First-principles data

1. InGaZnO<sub>4</sub> with an amorphous structure, O atom (bonded to 2 In and 2 Ga; 3.96 Å from the defect) at interstitial H (charge +1; as a hydroxyl; nearest metals Ga at 2.4 Å, In at 2.5 Å, In at 2.7 Å, In at 2.9 Å and In at 3.0 Å): r2SCAN meta-GGA (remark: such values missed their lab check; a learned potential made the glass) ¹⁷O QCC (C_Q) 2.04 MHz, quadrupole asymmetry parameter η 0.38